DFT results

When an O atom (bonded to 1 In and 2 Ga at 1.85 to 2.17 Å) in amorphous InGaZnO4 with a low mass density of 5.24 g cm⁻³ (quenched, defect-free, sample ID 5) is calculated with LAK on r2SCAN geometries (remark: such values missed their lab check; a learned potential made the glass), the C_Q (e²qQ/h) of ¹⁷O is 3.79 MHz.